Calculated properties

Si(111), with one CH3 on each top Si atom, surface C atom (bonded to 3 H, and to N of the adsorbate; 2.3 Å above the adsorbate-free surface's top heavy atom) beside reacted N2O (turned into CH3N2O (with CH3 from the slab, on Si)), coverage 0.87 per nm² by PBEsol ΔSCF on r²SCAN+rVV10 geometries (remark: other products may be lower) => C 1s BE (vs. E_vac of the adsorbate-free surface, one-point calibration to experiment) 290.21 eV
the transition state of the gas-phase protolysis Ga(CH3)3 + (CH3)2NNH2 → Ga(CH3N(CH3)NH)(CH3)2 + CH4, singlet path by ωB97X-D3(BJ) => absolute frequency of the imaginary mode 1544 cm^-1, length of the additional Ga-H bond between the two reactants 1.86 angstrom, Mayer bond index of the additional Ga–H bond joining the two reactants 0.14, overall charge on the first reactant's atoms by Hirshfeld (stockholder) partitioning 0.00 e
V_O–S complex near the a-HfO2/a-InGa3Zn2O8 interface, in the amorphous InGa3Zn2O8, 0.7 Å away from interface 1 by HISS (remark: one site in one model; shallow levels aren't counted; includes a wider rearrangement of the stack; a more oxidized form may be more stable) => stable charge state q at E_F = E_V (amorphous InGa3Zn2O8) 6 e
bixbyite In2O3, Ir_In, charge +1, spin 1/2, on the In site with 6 O at a mean 2.18 Å, about Ci symmetry, nucleus: O with 1 Ir at 2.01 Å and 3 In at 2.21 to 2.29 Å, 2.01 Å from the atom with the most spin, mean of 2 alike by r²SCAN on HSE06 geometries (remark: in a test radical the isotropic part was over 25% off the all-electron value) => ¹⁷O isotropic hyperfine coupling constant -6.86 MHz, ¹⁷O anisotropic HFCC A_aniso (A∥ = A_iso + 2A_aniso) -7.45 MHz
gaseous HfHF2, name: difluorohydridohafnium by binary-encounter-Bethe (BEB) theory on G0W0 levels//ωB97X-D3(BJ) (remark: not checked against measurements) => Maxwellian electron-impact ionization rate coefficient at T_e = 2 eV 3.3e-16 m³/s, Maxwellian electron-impact ionization rate coefficient at T_e = 3 eV 2e-15 m³/s, Maxwellian electron-impact ionization rate coefficient at T_e = 5 eV 1.1e-14 m³/s, Maxwellian electron-impact ionization rate coefficient at T_e = 10 eV 5.1e-14 m³/s
amorphous indium gallium oxide with an atomic In:Ga ratio of 1:2, Ga atom (bonded to 5 O; 3.30 Å from the defect) at an O vacancy (charge +2; the missing O was bonded to 2 In and 1 Ga; nearest metals In at 2.1 Å, Ga at 2.2 Å, In at 2.5 Å, In at 2.9 Å and In at 3.1 Å) by DFT-r2SCAN (remark: not checked against measurements; a learned potential made the glass; includes a lasting rearrangement of the glass; without the cell's charged background, about 0.2 eV higher per unit of positive charge; with the core hole its sign may differ) => initial-state gallium 1s core-electron binding energy minus its mean value in the film without defects 0.19 eV, initial-state Ga 1s core-level binding energy shift relative to the same atom in the defect-free structure 0.00 eV
bare Cu(100), surface Cu atom (bonded to 8 Cu, and to N of the adsorbate; 0.1 Å above the adsorbate-free surface's top heavy atom; one of 4 alike) beside the adsorbed product of the step N2H4 → NH2* + NH2* (N2H4 dissociates at its N-N bond), coverage 0.99 per nm² by PBEsol ΔSCF on r²SCAN+rVV10 geometries (remark: the product may have lower forms) => Cu 2p3/2 binding energy (referenced to the Fermi level, calibrated to one measured line) 932.43 eV, Cu 2p3/2 core-level shift with respect to the substrate line -0.38 eV
4H-SiC, (Ti_Si + F_i) complex, ground-state configuration in each charge state by DFT-HSE06 (remark: its two charges lie on unlike sites or axes; not checked against measurements) => trap level E_t − E_v (+/−) 1.25 eV, pressure coefficient of the (+1/-1) transition level relative to the valence band maximum -3 meV/GPa, d(E_C − E_T)/dp, +1/-1 level 5 meV/GPa